Formula  Symmetry  Case  Method  Remark  Result
rhombohedral tin monophosphide (SnP)  R-3m, No. 166  -  r2SCAN+D3(BJ)  -  elastic constant C33 40.90 GPa; elastic constant C44 13.40 GPa; Poisson's ratio (Hill average) 0.237
rhombohedral COTe  R3m, No. 160  [11-20] axis strained uniaxially by +1%  TASK  doubtful  electron effective mass 1.74 electron masses